DFT results

We ran LDA on a (010)-oriented Ti7Hf2 surface in Amm2, no. 38 (t_film = 20.4 Å) and found that its mean nearest-neighbour (NN) spacing is 2.652 Å, its geometric slab thickness excluding atomic radii is 18.12 Å and its shortest interatomic distance is 2.518 Å.
When a (010)-oriented Ta3CN2 surface in Cm, no. 8 (t_film = 7.4 Å) is calculated with PBEsol, the mean nearest-neighbour (NN) spacing is 2.121 Å, the geometric slab thickness excluding atomic radii is 5.723 Å and the shortest interatomic distance is 2.003 Å.
When a two-dimensional crystal of SnCuO2 in P4mm, no. 99 (3 monolayers) is calculated with PBE+D3(BJ), the mean nearest-neighbour (NN) spacing is 2.030 Å, the thickness between the outermost atoms is 9.936 Å and the mean interlayer d-spacing is 4.205 Å.
We ran PBEsol on a (10-10)-oriented Sn2CuCo surface in P-3m1, no. 164 (t_film = 3.4 Å) and found that its mean nearest-neighbour (NN) spacing is 2.496 Å, its geometric slab thickness excluding atomic radii is 1.862 Å and its shortest interatomic distance is 2.488 Å.
When a (010)-oriented Zr3CN2 surface in Immm, no. 71 (t_film = 9.3 Å) is calculated with PBE, the mean nearest-neighbour (NN) spacing is 2.218 Å, the geometric slab thickness excluding atomic radii is 7.024 Å and the shortest interatomic distance is 2.120 Å.
When the (110) surface of NaSi2N3 in Cmc21 (9.5 Å film) is calculated with PBEsol, the mean nearest-neighbour (NN) spacing is 1.808 Å, the geometric slab thickness excluding atomic radii is 8.544 Å and the shortest interatomic distance is 1.649 Å.
We ran PBE on a (110)-oriented IrRu surface in P4/mmm, no. 123 (t_film = 3.8 Å) and found that its mean nearest-neighbour (NN) spacing is 2.564 Å, its geometric slab thickness excluding atomic radii is 1.705 Å and its shortest interatomic distance is 2.564 Å.
We ran PBEsol on the (11-20) surface of InGaPSb in R3m (4.2 Å film) and found that its mean nearest-neighbour (NN) spacing is 2.445 Å, its geometric slab thickness excluding atomic radii is 3.203 Å and its shortest interatomic distance is 2.294 Å.
When a (010)-oriented Sn2STe surface in Cm, no. 8 (t_film = 6.4 Å) is calculated with PBEsol, the mean nearest-neighbour (NN) spacing is 2.679 Å, the geometric slab thickness excluding atomic radii is 4.452 Å and the shortest interatomic distance is 2.439 Å.
When a two-dimensional crystal of InS in P6_3/mmc, no. 194 (2 monolayers) is calculated with PBE+D3(BJ), the mean nearest-neighbour (NN) spacing is 2.529 Å, the thickness between the outermost atoms is 13.28 Å and the mean interlayer d-spacing is 8.106 Å.
When a (111)-oriented Ti2Ni surface in Fm-3m, no. 225 (t_film = 13.5 Å) is calculated with PBE, the mean nearest-neighbour (NN) spacing is 2.517 Å, the geometric slab thickness excluding atomic radii is 11.72 Å and the shortest interatomic distance is 2.506 Å.
When a (001)-oriented NbHf2N3 surface in Cmcm, no. 63 (t_film = 4.5 Å) is calculated with PBEsol, the mean nearest-neighbour (NN) spacing is 2.164 Å, the geometric slab thickness excluding atomic radii is 2.509 Å and the shortest interatomic distance is 2.125 Å.
We ran PBEsol on a (010) slab of RuWO4 (t_film ≈ 14 Å, surface ∥ parent {110}_tet, Se replacing the outermost O) and found that its mean nearest-neighbour (NN) spacing is 1.998 Å, its thickness between the outermost atoms is 14.65 Å and its dNN between a substituted site and the rest of the film is 2.595 Å.
We ran PBEsol on a (100)-oriented AlInAg2Se4 surface in I-4, no. 82 (t_film = 9.0 Å) and found that its mean nearest-neighbour (NN) spacing is 2.435 Å, its geometric slab thickness excluding atomic radii is 9.443 Å and its shortest interatomic distance is 2.276 Å.
When a (110)-oriented KCsSe surface in F-43m, no. 216 (t_film = 11.3 Å) is calculated with PBEsol, the mean nearest-neighbour (NN) spacing is 3.325 Å, the geometric slab thickness excluding atomic radii is 9.265 Å and the shortest interatomic distance is 3.188 Å.
When a (11-20)-oriented CuIr surface in P-6m2, no. 187 (t_film = 6.6 Å) is calculated with PBEsol, the mean nearest-neighbour (NN) spacing is 2.533 Å, the geometric slab thickness excluding atomic radii is 5.066 Å and the shortest interatomic distance is 2.519 Å.
When a (010)-oriented As2Sb2S3Te3 surface in C2/m, no. 12 (t_film = 6.0 Å) is calculated with PBE, the mean nearest-neighbour (NN) spacing is 2.511 Å, the geometric slab thickness excluding atomic radii is 4.354 Å and the shortest interatomic distance is 2.137 Å.
When a (010)-oriented Al3Ga2NP4 surface in Cm, no. 8 (t_film = 3.7 Å) is calculated with PBEsol, the mean nearest-neighbour (NN) spacing is 2.104 Å, the geometric slab thickness excluding atomic radii is 2.902 Å and the shortest interatomic distance is 1.800 Å.
When the (110) face of orthorhombic tridymite (SiO2) in C222_1, no. 20 (t_film = 13.1 Å) is calculated with PBE, the mean nearest-neighbour (NN) spacing is 1.593 Å, the geometric slab thickness excluding atomic radii is 12.04 Å and the shortest interatomic distance is 1.535 Å.
We ran PBEsol on a (001) slab of CaSi (thickness ≈ 8 Å, Y substituted for the outermost Ca) and found that its mean nearest-neighbour (NN) spacing is 2.725 Å, its thickness between the outermost atoms is 5.961 Å and its dNN between a substituted site and the rest of the film is 2.984 Å.
We ran r2SCAN on a (110)-oriented bcc Mo surface (t_film = 19.9 Å) and found that its mean nearest-neighbour (NN) spacing is 2.691 Å, its geometric slab thickness excluding atomic radii is 17.65 Å and its shortest interatomic distance is 2.644 Å.
We ran PBE on a sheet of Sn2SiGeSe6S2 and found that its mean nearest-neighbour (NN) spacing is 2.513 Å, its thickness between the outermost atoms is 3.116 Å, its a-axis length is 7.360 Å, its cell length b is 12.78 Å, its average distance between Se and its 3 nearest neighbours is 2.626 Å and its average distance between S and its 3 nearest neighbours is 2.550 Å.
When a two-dimensional crystal of BiSbSeTe2 in Pm, no. 6 (2 monolayers) is calculated with r2SCAN+D3(BJ), the mean nearest-neighbour (NN) spacing is 2.921 Å, the thickness between the outermost atoms is 17.81 Å and the mean interlayer d-spacing is 10.27 Å.
When a (11-20)-oriented GeSiCSn surface in P3m1, no. 156 (t_film = 7.5 Å) is calculated with PBE, the mean nearest-neighbour (NN) spacing is 2.061 Å, the geometric slab thickness excluding atomic radii is 6.919 Å and the shortest interatomic distance is 1.779 Å.
We ran PBEsol on a (11-20)-oriented GaAgNBr surface in R3m, no. 160 (t_film = 8.3 Å) and found that its mean nearest-neighbour (NN) spacing is 2.082 Å, its geometric slab thickness excluding atomic radii is 9.955 Å and its shortest interatomic distance is 1.854 Å.
We ran PBEsol on the (0001) surface of YGa3 in P63/mmc (9.0 Å film) and found that its mean nearest-neighbour (NN) spacing is 2.799 Å, its geometric slab thickness excluding atomic radii is 6.782 Å and its shortest interatomic distance is 2.725 Å.
We ran PBE on a (11-20)-oriented ZnMgO2 surface in R3m, no. 160 (t_film = 6.5 Å) and found that its mean nearest-neighbour (NN) spacing is 1.921 Å, its geometric slab thickness excluding atomic radii is 4.946 Å and its shortest interatomic distance is 1.869 Å.
When the (11-20) surface of AlB2-type TiB2 in P6/mmm (7.5 Å film) is calculated with PBEsol, the mean nearest-neighbour (NN) spacing is 1.920 Å, the geometric slab thickness excluding atomic radii is 6.059 Å and the shortest interatomic distance is 1.694 Å.
When a (100)-oriented SnCuAg2 surface in Pmn2_1, no. 31 (t_film = 4.7 Å) is calculated with PBE, the mean nearest-neighbour (NN) spacing is 2.795 Å, the geometric slab thickness excluding atomic radii is 2.491 Å and the shortest interatomic distance is 2.769 Å.
We ran PBE+D3(BJ) on a two-dimensional crystal of PtSeTe in P3m1, no. 156 (3 monolayers) and found that its mean nearest-neighbour (NN) spacing is 2.604 Å, its thickness between the outermost atoms is 12.64 Å and its mean interlayer d-spacing is 4.974 Å.
We ran PBE on a (10-10)-oriented MnCrSe2 surface in P-3m1, no. 164 (t_film = 6.6 Å) (remark: not the ground state) and found that its mean nearest-neighbour (NN) spacing is 2.595 Å, its geometric slab thickness excluding atomic radii is 5.460 Å and its shortest interatomic distance is 2.574 Å.
We ran PBE on the (100) surface of KMnP in P4/nmm (3.8 Å film) (remark: not the ground state) and found that its mean nearest-neighbour (NN) spacing is 2.549 Å, its geometric slab thickness excluding atomic radii is 2.917 Å and its shortest interatomic distance is 2.235 Å.